Calculated properties

crystal; system; functional; remark; result
bare α-quartz SiO2(0001), closed by siloxane bridges; "etch step (*O)SiF3 + Cl2(g) → *OCl + SiClF3(g) (Cl2 breaking the last Si-O back bond; once the site has reacted with 3 HF), 1.44 nm² cell"; transition-state theory on HSE06-D3(BJ)//r2SCAN+rVV10 with a CCSD(T) cluster correction; "r2SCAN+rVV10 missed its lab check on barriers; a lower path may exist"; "log10 of the rate of crossing the barrier in s⁻¹ (from the gas at 1 Torr, per free site, 25 °C) -51.7; log10 of the rate of crossing the barrier in s⁻¹ (from the gas at 1 Torr, per free site, 250 °C) -28.7; log10 of the rate of crossing the barrier in s⁻¹ (from the gas at 1 Torr, per free site, 600 °C) -16.3; log10 of the rate constant of crossing the barrier in s⁻¹ (from the adsorbed state, 25 °C) -45.5; log10 of the rate constant of crossing the barrier in s⁻¹ (from the adsorbed state, 250 °C) -21.2"
Ge(100)-(2×1), with one OH and one H on each dimer, and every OH on the same side of the row; etch step (*Ge)2(*GeH)Ge(OH) + H2O(g) → (*Ge)2Ge(OH)2 + *GeH2 (H2O breaking the Ge-Ge dimer bond), at the Ge that starts bonded to O at 1.80, Ge at 2.44, Ge at 2.45 and Ge at 2.51 Å, whose 2.51 Å bond breaks, 1.28 nm² cell; transition-state theory on rev-vdW-DF2//r2SCAN+rVV10; r2SCAN+rVV10 missed its lab check on barriers; "log10 of the rate of crossing the barrier in s⁻¹ (from the gas at 1 Torr, per free site, 250 °C) -2.5; log10 of the rate of crossing the barrier in s⁻¹ (from the gas at 1 Torr, per free site, 600 °C) -0.7; log10 of the rate constant of crossing the barrier in s⁻¹ (from the adsorbed state, 25 °C) -6.2; log10 of the rate constant of crossing the barrier in s⁻¹ (from the adsorbed state, 250 °C) 1.3; log10 of the rate constant of crossing the barrier in s⁻¹ (from the adsorbed state, 600 °C) 5.3"
β-Si3N4(10-10) with 4.5 NH2 and 4.5 NH per nm²; etch step (*N)3Si(NH2) + HCl(g) → (*N)3SiCl + NH3(g) (HCl replacing NH2), 1.32 nm² cell; transition-state theory on r2SCAN+rVV10; "this method missed its lab check on barriers; a higher saddle may lie on the way; a lower path may exist; the saddle covers only a later part of the step"; log10 of the rate of crossing the barrier in s⁻¹ (from the gas at 1 Torr, per free site, 600 °C) 1.9
slab of Si(110) whose top-layer atoms are each capped with one H; etch step Cl2(g) → Cl (on a further Si) + Cl (on the site's own Si and its neighbour Si), with the surface's Si-Si and Si-Si parted (the first reaction of Cl2 near the Si-Si back bond of (*Si)(*SiH)2SiCl), 1.25 nm² cell; transition-state theory on RPBE//r2SCAN+rVV10; "r2SCAN+rVV10 missed its lab check on barriers; a lower path may exist; another bond may react more easily"; "log10 of the rate of crossing the barrier in s⁻¹ (from the gas at 1 Torr, per free site, 25 °C) -13.6; log10 of the rate of crossing the barrier in s⁻¹ (from the gas at 1 Torr, per free site, 250 °C) -6.6; log10 of the rate of crossing the barrier in s⁻¹ (from the gas at 1 Torr, per free site, 600 °C) -2.7"